{"formula": "hydroxylated (101) face of α-cristobalite SiO2 with 4.9 OH nm⁻² present as single silanols", "case": "band of the bend of CH bonded to two C and Hf (the 2nd highest in wavenumber of 6 such; one mode per cell) at the reacting site before the step O-Hf(C5H5)(NMe2)(OH)* + H2O → O-Hf(C5H5)(OH)2* + HNMe2 (earlier: HfCp(NMe2)3 binds at O-H and loses NMe2 as HNMe2, then H2O replaces the grafted group's NMe2 with OH, releasing HNMe2), 1.6 nm² cell", "xc": "r2SCAN+rVV10", "remark": "such values missed their lab check in r2SCAN+rVV10", "band position (harmonic approximation) [cm-1]": 1278, "harmonic frequency ω of the deuterated analog (D for H) [cm-1]": 1003}
{"formula": "GaN(10-10) with NH2 and H coadsorbed one per site on all first-layer Ga and N atoms respectively", "case": "band of the symmetric N-H stretch of weakly hydrogen-bonded NH2 bonded to Ga and Hf (one mode per cell) at the reacting site after the step N-H* + HfCl4 → N-HfCl3* + HCl, 1.0 nm² cell", "xc": "DFT (PBEsol)", "remark": "the product may have lower forms", "band position (harmonic approximation) [cm-1]": 3311}